Computed values

Q: What does HSE06-D3(BJ)//r2SCAN+rVV10 give for the etch step (*Si)2(*SiCl)Si• + CH3F(g) → (*Si)2(*SiCl)SiF + CH3(g) (the dangling bond taking F from CH3F) on Si(100)-(2×1):Cl with one Cl per dimer atom (computational cell spanning 1.18 nm² in the surface plane) (remark: its k-points omit Γ, so the gap may be too wide)?
A: The computed initial thin-slab band gap including surface states is 1.48 eV, the HOMO level of the slab before the etch step (E_vac = 0) is -6.32 eV, the E_LUMO (slab, before reaction, vs. vacuum) is -4.84 eV, the computed electronic band gap of the thin slab model at the end of the step, including surface states, with any evolved gas removed is 1.95 eV, the slab HOMO energy vs. vacuum after reaction, with any gas-phase product removed is -6.61 eV and the position of the slab's lowest empty electronic level after the step and loss of any gaseous product (vacuum level set to zero) is -4.66 eV.

Q: What does HSE06-D3(BJ)//r2SCAN+rVV10 give for the etch step (*O)SiF3 + H2(g) → *OH + SiHF3(g) (H2 breaking the last Si-O back bond; once the site has reacted with 1 HF) on α-quartz SiO2(0001) with 9.7 geminal silanols per nm² (1.44 nm² cell)?
A: The computed initial thin-slab band gap including surface states is 7.45 eV, the HOMO level of the slab before the etch step (E_vac = 0) is -9.12 eV, the E_LUMO (slab, before reaction, vs. vacuum) is -1.66 eV, the computed electronic band gap of the thin slab model at the end of the step, including surface states, with any evolved gas removed is 7.42 eV, the slab HOMO energy vs. vacuum after reaction, with any gas-phase product removed is -9.07 eV and the position of the slab's lowest empty electronic level after the step and loss of any gaseous product (vacuum level set to zero) is -1.65 eV.